Calculations on Ca2PtAuN [P4/mmm] with SCAN+rVV10 yield a near-Fermi-level density of states (DOS, window half-width ≈ 0.4 eV) of 0.411 states/eV per atom.